Computed values

HSE06 run on Sb_B next to an adsorbed H atom in freestanding single-layer h-BN (remark: such sites, shapes and spins missed their lab check) finished: nearest-neighbour Sb–N distance in charge state 0 = 2.04 Å, Bader charge of Sb for the defect in charge state 0 = 1.15 e, nearest-neighbour H–N distance in charge state 0 = 1.01 Å, Bader charge of H for the defect in charge state 0 = 0.42 e, net spin magnetic moment (q = -1) = 0.0 μB, nearest-neighbour Sb–N distance in charge state -1 = 2.12 Å